monoclinic Zn2VO4 (#12) by r²SCAN+U shifted to the HSE06 gap -> long-wavelength index of refraction 2.22, optical dielectric constant 4.94, real refractive index (589 nm) 2.32, Δn (long-wavelength limit) 0.249, refractive-index anisotropy at 589 nm 0.298, Abbe no. 16
orthorhombic ordered Hg0.5Cd0.5S (#33) by r²SCAN+rVV10 shifted to the HSE06 gap -> computed energy difference ΔE (absorption onset minus band gap) 0.03 eV, direct absorption onset at α = 10 μm⁻¹ 2.69 eV, direct contribution to the absorption coefficient at 589 nm 7.2 per μm, ideal solar conversion efficiency of a 0.5 micron thick PV cell without phonon-assisted absorption 32.2 %
orthorhombic Ta2NbC3 (#71) by DFT (r2SCAN) -> stiffness coefficient c44 189 GPa, stiffness coefficient c55 302 GPa, stiffness coefficient c66 188 GPa
Pr2BiO2 (I4/mmm) by DFT (r2SCAN) -> reflectivity for light of wavelength 450 nm 19 %, reflectivity for light of wavelength 550 nm 9 %, reflectivity for light of wavelength 633 nm 53 %, reflectivity for light of wavelength 650 nm 58 %